{"formula": "amorphous SiO2 with 4.1 OH per nm²", "case": "reaction C3H9Si* + NH3 → C3H11NSi + H* at a full inhibitor layer of (dimethylamino)trimethylsilane (bound by SiMe3(NMe2) + H* → SiC3H9* + C2H7N; 2.8 per nm²), 1.45 nm² cell, gas at 10 Pa", "xc": "transition-state theory on HSE06-D3(BJ)//r2SCAN+rVV10", "remark": "r2SCAN+rVV10 missed its lab check on layers' densities and losses; one patch of a glass that a learned potential made; the slab has a lower form", "Arrhenius activation energy of the reaction from the adsorbed state (250 °C) [eV]": 1.27, "log10 of the rate constant of the reaction from the adsorbed state in s⁻¹ (250 °C)": -1.7, "log10 of the reverse rate constant in s⁻¹ (250 °C)": 3.7, "Arrhenius activation energy of desorption of the gaseous product (250 °C) [eV]": 0.84, "log10 of the rate constant of desorption of the gaseous product in s⁻¹ (250 °C)": 10.1, "log10 of the reaction probability per collision (250 °C)": -14.6}
{"formula": "non-crystalline InGaZnO4", "case": "O atom (bonded to 2 Ga and 1 Zn; 3.49 Å from the defect) at an O vacancy (charge 0; the missing O was bonded to 1 In, 1 Ga and 2 Zn; nearest metals In at 1.7 Å, Ga at 1.7 Å, Zn at 2.4 Å, Zn at 2.8 Å and In at 3.6 Å)", "xc": "r2SCAN", "remark": "such values missed their lab check; a learned potential made the glass", "quadrupole coupling C_Q of ¹⁷O [MHz]": -5.07, "field-gradient asymmetry η": 0.77}